Computed values

compound  symmetry  case  functional  remark  result
In3 Se4  -  substitutional Pb on the In site (6-fold site) in a sheet, 1 in every 12 substituted  r²SCAN  -  length of lattice vector a 4.023 Å; separation of the outermost nuclei along the surface normal 9.851 Å; average nearest-neighbor distance at the 6-coordinate dopant site 2.968 Å; per-atom area change ΔA/A0 0.718 %
Ga1 Rh4 Sc2 Zn1  P4/mmm, no. 123  neutral vacant Ga site, 32-atom cell, μi = μi(pure element)  r²SCAN  -  E_f 4.03 eV
Co1 Ru3 Si4 Zr4  P-1, no. 2  -  r²SCAN+rVV10  -  mean atomic volume 15.7 Å^3/atom
(11-20)-oriented ordered AlP0.5As0.5 surface  P-6m2, no. 187  7.3 Å thick  PBEsol+D3(BJ)  doubtful: it includes the strain energy of another functional's geometry  γ_surf 1.16 J m-2
(100)-oriented La2 P3 Pd4 surface  I-4m2, no. 119  4.2 Å thick  r²SCAN  -  near-Fermi-level density of states (DOS, window half-width ≈ 0.2 eV) 0.630 states/eV per atom
ordered ZnSe0.75Te0.25  Pmm2, no. 25  -  HSE06+D3(BJ)  -  calculated largest spacing between adjacent energy levels near the Fermi level 2.167 eV; calculated electronic gap between occupied and empty levels 2.167 eV
C1 Te2 Y4  C2/m, no. 12  -  HSE  doubtful: it includes the strain energy of another functional's geometry  enthalpy of formation -1.08 eV/atom
Ir3 S1 Se1 Te4  Cm, no. 8  -  SevenNet-l3i5 (machine-learned potential)  -  polycrystalline shear modulus in the Voigt-Reuss-Hill approximation 22.55 GPa; Hill-averaged Young's modulus 61.06 GPa; frequency of the highest optical mode at Γ in the computed cell 280.5 cm⁻¹; ΔE_mix vs. C2/m Ir3Se2Te4 and C2/m Ir3S2Te4 1.809 meV per atom; νH 0.354; longitudinal sound velocity vl (polycrystalline) 3.200 km/s
Bi1 Ca4 O1 Pt1  I4mm, no. 107  neutral vacant O site, 35-atom cell, μi = μi(pure element)  HSE  doubtful: it includes the strain energy of another functional's geometry  E_f 5.86 eV
Ba2 Cu1 O4  I4/mmm, no. 139  -  mBEEF  doubtful: it includes the strain energy of another functional's geometry  enthalpy of formation -1.95 eV/atom
Al1 Co2 W1  P4/mmm, no. 123  substitutional Ti on the W site, 1 in every 8 substituted  HSE  -  near-Fermi-level density of states (DOS, window half-width ≈ 0.4 eV) 0.286 states/eV per atom
La3 Ni1 Pt2 Zn3  P-62m, no. 189  neutral Pt on the Zn site, 27-atom supercell  r²SCAN+rVV10+SOC  -  near-Fermi-level density of states (DOS, window half-width ≈ 0.4 eV) 0.611 states/eV per atom
Hf2 Pt1 S5 Se1  P3m1, no. 156  substitutional As on the Se site, 1 in every 4 substituted  LDA  doubtful  total magnetic moment per cell 0.215 μB; highest spin moment of any atom 0.032 μB
Cd1 Se1 Sn1 Te1  R3m, no. 160  ultrathin sheet, 3 ML  r²SCAN+D3(BJ)  -  near-Fermi-level density of states (DOS, window half-width ≈ 0.2 eV) 0.124 states/eV per atom
(001)-oriented Al1 Au2 surface  Pnma, no. 62  8.9 Å thick  GGA-PBEsol  -  γ_surf 1.31 J m-2
As4 In7 Sb3  R3, no. 146  substitutional Si on the As site (site 2 of 2), 1 in every 8 substituted  GGA-PBEsol  -  calculated electronic gap between occupied and empty levels 0.000 eV